## bare W(100), one impact of a neutral 15 eV He atom, incident along the normal, on a line that passes 1.45 Å from W at the top and 1.70 Å from W at the top, slab at 0 K
r²SCAN molecular dynamics results
remark: not checked against measurements; one trajectory, not a mean
kinetic energy of the scattered He: 12.27 eV
ratio of outgoing to incoming kinetic energy for scattered helium: 81.8 %
angle of reflection θr of He relative to the normal: 44 °
angle between the incoming and outgoing velocity vectors of the reflected helium: 136 °